Compound; Space group; Theory; Theoretical direct band gap [eV]; Theoretical E_gap with SO coupling [eV]
Ca2PdV2O8; #2; HSE06; 3.42; 3.38